compound  space group  system  functional  work of adhesion to the (101̄0) face of GaN calculated with the r²SCAN meta-GGA [J m⁻²]
Zr₄Ta₅Os₂Al  Amm2, orthorhombic  partner: GaN(10-10)  r²SCAN  2.76